{"compound": "tetragonal barium metatitanate", "space_group": "P4mm", "system": "arsenic replacing oxygen (As(O)), 1b site, CN = 2 (Ti), d_avg = 2.05 Å", "method": "DD-RSH-CAM", "remark": "the perfect host is probably unstable at 0 K; this charge state isn't settled", "As–O nearest-neighbour bond length for charge +7 [Å]": 1.74, "As displacement from the ideal lattice site, charge state +7 [Å]": 1.69}